polar orthorhombic (Pca21) HfO2, coherent (nucleation-free) switching through Pbcm, oxygen shifting across the cation planes, (111) film, 0% biaxial strain by LDA (remark: the same calculation in r2SCAN+rVV10 missed its lab check; real films switch at far lower fields) -> Ec (intrinsic, max. path slope, forward) 18.7 MV/cm, intrinsic coercive field for backward switching, from the steepest slope of the energy path 18.7 MV/cm
wurtzite Ga0.75Sc0.25N with Gd on 8.33% of the cation sites, stress-free, one quasi-random Ga32Sc12Gd4N48 cell, uniform polarization reversal through the layered hexagonal structure by LDA (remark: the same calculation in r2SCAN+rVV10 missed its lab check; real films switch at far lower fields) -> Ec (intrinsic, max. path slope, forward) 20.7 MV/cm, intrinsic coercive field for backward switching, from the steepest slope of the energy path 20.2 MV/cm
Lu-doped wurtzite AlN with Lu on 16.7% of cation sites, film orientation (0001), biaxial strain -3%, one Al40Lu8N48 SQS, switching path: uniform, via layered hexagonal by LDA (remark: the same calculation in r2SCAN+rVV10 missed its lab check; real films switch at far lower fields) -> Ec (intrinsic, max. path slope, forward) 45.2 MV/cm, intrinsic coercive field for backward switching, from the steepest slope of the energy path 44.8 MV/cm
polar Pca2₁ phase of Hf0.5Zr0.5O2 with 3.12 cat.% Mg and compensating vacancies on 1.56% of O sites, (111) layer under equibiaxial strain of -3%, one Zr16Hf15MgO63 special quasi-random cell, domain-wall-free switching with interchange of spacer and polar sublayers by PBEsol (remark: the same calculation in r2SCAN+rVV10 missed its lab check; real films switch at far lower fields) -> Ec (intrinsic, max. path slope, forward) 8.7 MV/cm, intrinsic coercive field for backward switching, from the steepest slope of the energy path 6.0 MV/cm
polar orthorhombic (Pca21) Hf0.5Zr0.5O2 with Al on 6.25% of the cation sites and compensating vacancies on 1.56% of the O sites, (111) film at 0% biaxial strain, one quasi-random Hf15Zr15Al2O63 cell, uniform polarization reversal through the tetragonal structure by r2SCAN (remark: the same calculation in r2SCAN+rVV10 missed its lab check; the tetragonal structure is distorted; real films switch at far lower fields) -> Ec (intrinsic, max. path slope, forward) 8.9 MV/cm, intrinsic coercive field for backward switching, from the steepest slope of the energy path 6.5 MV/cm
Gd-doped wurtzite AlN with Gd on 8.33% of cation sites, zero stress, one Al44Gd4N48 SQS supercell, coherent switching path through the planar layered-hexagonal structure by r2SCAN (remark: the same calculation in r2SCAN+rVV10 missed its lab check; real films switch at far lower fields) -> Ec (intrinsic, max. path slope, forward) 30.9 MV/cm, intrinsic coercive field for backward switching, from the steepest slope of the energy path 30.9 MV/cm
ZrO2:Ti (Pca2₁, Ti on 6.25% of cation sites), Zr30Ti2O64 SQS (one configuration), (111) film strained biaxially by +3%, collective polarization reversal, anions crossing the cation planes, Pbcm-mediated by r2SCAN+rVV10 (remark: this method missed its lab check; the polar phase is strongly distorted; real films switch at far lower fields) -> Ec (intrinsic, max. path slope, forward) 13.5 MV/cm, intrinsic coercive field for backward switching, from the steepest slope of the energy path 14.5 MV/cm
Be-doped wurtzite ZnO with Be on 8.33% of cation sites, zero stress, one Zn44Be4O48 SQS supercell, coherent switching path through the planar layered-hexagonal structure by PBEsol (remark: the same calculation in r2SCAN+rVV10 missed its lab check; real films switch at far lower fields) -> Ec (intrinsic, max. path slope, forward) 22.4 MV/cm, intrinsic coercive field for backward switching, from the steepest slope of the energy path 22.2 MV/cm
HfO2:Ce (Pca2₁, Ce on 6.25% of cation sites), biaxially strained (-2%) (111) film, single Hf30Ce2O64 SQS, coherent polarization reversal through the tetragonal structure by r2SCAN+rVV10 (remark: this method missed its lab check; the tetragonal structure is distorted; real films switch at far lower fields) -> Ec (intrinsic, max. path slope, forward) 22.1 MV/cm, intrinsic coercive field for backward switching, from the steepest slope of the energy path 16.6 MV/cm
Ce-doped polar orthorhombic (Pca2_1) ZrO2 with Ce on 12.5% of cation sites, the dopants filling adjacent cation planes normal to the polar phase's c axis in turn, homogeneous switching, Pca2_1 → Pbcm → Pca2_1 with O crossing the cation planes, stress-free Zr28Ce4O64 cell by LDA (remark: the same calculation in r2SCAN+rVV10 missed its lab check; real films switch at far lower fields) -> Ec (intrinsic, max. path slope, forward) 13.4 MV/cm, intrinsic coercive field for backward switching, from the steepest slope of the energy path 13.4 MV/cm
Sc-doped wurtzite AlN with Sc on 41.7% of cation sites, film orientation (0001), biaxial strain -1%, one Al28Sc20N48 SQS, switching path: uniform, via layered hexagonal by LDA (remark: the same calculation in r2SCAN+rVV10 missed its lab check; real films switch at far lower fields) -> Ec (intrinsic, max. path slope, forward) 17.0 MV/cm, intrinsic coercive field for backward switching, from the steepest slope of the energy path 17.3 MV/cm
polar orthorhombic (Pca21) HfO2 with Ba on 3.12% of the cation sites and compensating vacancies on 1.56% of the O sites, (001) film at -2% biaxial strain, one quasi-random Hf31BaO63 cell, uniform polarization reversal through the tetragonal structure by LDA (remark: the same calculation in r2SCAN+rVV10 missed its lab check; the tetragonal structure is distorted; real films switch at far lower fields) -> Ec (intrinsic, max. path slope, forward) 23.0 MV/cm, intrinsic coercive field for backward switching, from the steepest slope of the energy path 10.3 MV/cm